First-principles data

RPBE ΔSCF on r2SCAN+rVV10 geometries predicts that a Cl atom (bonded to Al, and to Ni of the surface) of intact adsorbed AlCl3 on clean (010)-oriented NiSi surface (Pnma convention, b shorter than a and c) (coverage 0.89 per nm²) (remark: not checked against measurements; the thin slab distorts; the surface is metastable, as it has a lower form) has a ΔBE(Cl 2p3/2) vs. Cl bonded to Al in AlCl3(g) (adsorbate-free surface work function Φ added) of -2.81 eV. rev-vdW-DF2 gives the reaction Al(EtCp)Cl* → Al(EtCp)* + Cl* on Al/Ir-terminated IrAl(110) a breaking Al-Cl bond distance at the TS of 3.31 Å, a transition-state imaginary-mode wavenumber with immobile slab atoms, sign dropped of 84 1/cm, a Q_ads^TS (Bader, net) of 0.04 e and a ΔZPE‡ (forward) of -0.04 eV. DD-RSH-CAM gives P replacing N in gallium nitride (GaN) (remark: this charge state isn't settled) a distance between P and its nearest neighbor N in the +3 charge state of 1.75 Å, a distance of the P atom from the lattice site, charge +3 of 0.59 Å, a distance between P and its nearest neighbor N in the +2 charge state of 1.85 Å, a distance of the P atom from the lattice site, charge +2 of 0.50 Å, a distance between P and its nearest neighbor Ga in the +1 charge state of 2.22 Å and a distance of the P atom from the lattice site, charge +1 of 0.08 Å. r2SCAN+rVV10 gives a 180° ferroelectric domain wall lying in the (11-20) plane of wurtzite Al0.750Y0.250N (the armchair inversion boundary, one random arrangement of 240 sites) (remark: not checked against measurements; the path didn't fully converge) a mean E_b for domain wall motion by one step, wall kept flat of 179 mJ/m².